r²SCAN+rVV10 gives Ti4FeNi [P4/mmm] a cell volume per atom of 14.1 A^3/atom. r²SCAN+D3(BJ)-ATM predicts that a Sn atom occupying a P lattice site (next to 3 Al and 1 Ga) in Ga₅Al₃N₆P₂ [Cm] (1 of 4 replaced) has a substitutional energy of 4.68 eV. r²SCAN+SOC gives the neutral S vacancy (next to 3 Mo and 1 Y) in Chevrel-phase YMo₆S₈ (periodic cell with 30 atoms) a density of electronic states g(E) within roughly 0.4 eV on either side of the Fermi level of 0.346 states/eV per atom. SOGGA gives a neutral Ir vacancy in Ir2Zn2B [P4/mbm] (40-atom cell, from the pure elements) (remark: doubtful: it includes the strain energy of another functional's geometry) an E_f of 1.92 eV.